crystal  symmetry  system  theory  remark  result
single Ru adatom on diamond(111), with one H on each top C atom  -  -  HSE06//r2SCAN+rVV10  the same calculation in r2SCAN+rVV10 missed its lab check on barriers; it has partly or wholly broken a bond of the surface; assumes that the spin changes freely along the path  hopping barrier along the easiest diffusion direction 0.869 eV
a single Cu adatom on Cu(111) with Ti in a quarter of its top layer  -  -  r2SCAN+rVV10  this method missed its lab check on metal adatoms; the added element's arrangement is assumed  E_ads (vs. isolated atom, negative = bound) -3.383 eV
the reaction HN(CH3)2* → N(CH3)2* + H* on Si-terminated MnP-type RhSi(011) (axes b < a < c)  -  -  RPBE//rev-vdW-DF2  -  barrier height from the adsorbed reactant to the transition state 0.91 eV; ETS − E(gas-phase reactant) 0.10 eV
Heusler InNi₂Mg  Fm3̄m  -  RPBE + Boltzmann transport with electron-phonon scattering  the same calculation in r2SCAN missed its lab check on Hall coefficients for a constant mean free path; the functionals disagree on the Hall coefficient's sign  ordinary low-field Hall coefficient RH at 295 K (negative for electrons) -0.425 ×10⁻¹⁰ m³/C; phonon-limited Hall mobility μH at 295 K 6.0 cm² V⁻¹ s⁻¹
wet-etch step in which aqueous OH⁻ breaks the In-N bond of the InN cluster model In(OH)F(H₂O)-NHIn(OH)₂(H₂O)  -  reactants plus 3 explicit H2O, etchant conc. 1 M, hydrolysis route  B3LYP-D4/C-PCM  this method missed its lab check; the metal has fewer neighbors than in many solids, so may react far more easily than its film; the metal may hold too few waters; ωB97M-V's barriers on metals are below measured ones; forms with a further bridge, which can be much lower, were left out  free energy rise between the two structures that determine the ωB97M-V barrier (25 °C) 64.8 kJ/mol
Ru  P63/mmc  jump of one solute Hf atom into a neighboring Ru vacancy, 2.64 Å jump with fractional vector 0.33, 0.67, 0.5  LAK + a wind-force scattering model  the same calculation in r2SCAN missed its lab check; its sign is often wrong in transition metals  electromigration wind-force coefficient K, Z*_wind × ρ, with j parallel to the jump vector (negative = force in the direction of electron flow) 92 μΩ·cm
amorphous multicomponent oxide with In, Ga and Zn cations in a mole ratio of 4:1:1  -  O atom (neighbours Ga at 1.81 Å (which has 4 O), Ga at 1.87 Å (4 O), Zn at 1.95 Å (4 O)), melt-quench model no. 2, without defects  r2SCAN meta-GGA  not checked against measurements; a learned potential made the glass  initial-state O 1s binding energy relative to the average for oxygen in the defect-free film 0.33 eV
amorphous In-Ga-Zn oxide (In:Ga:Zn = 3:1:2)  -  In atom (bonded to 6 O; 3.58 Å from the defect) at an O vacancy holding one H (charge +1; as H on metal; the missing O was bonded to 3 In and 1 Zn; nearest metals Zn at 2.0 Å, In at 2.2 Å, In at 2.5 Å, In at 2.5 Å and In at 3.6 Å)  LAK on r2SCAN geometries  such values missed their lab check, which had only other elements; a learned potential made the glass  ¹¹⁵In quadrupolar coupling constant C_Q 183 MHz